Computed values

Compound	Space group	Case	Theory	V/N [Å³ per atom]
Ag5CuSn2	Pm	-2.4% uniaxial strain along [001]	PET-OMat-S (machine-learned potential)	19
Ga2PN	Ima2	Ima2 order	MACE-MPA-0 (machine-learned potential)	16
MgGeN2	P3m1	-	DFT (r2SCAN)	12
ordered Hf$_{0.25}$Zr$_{0.75}$O$_{2}$	P$\bar{4}$m2, tetragonal	-1.5% biaxial strain in the (001) plane	PET-OMat-S (machine-learned potential)	11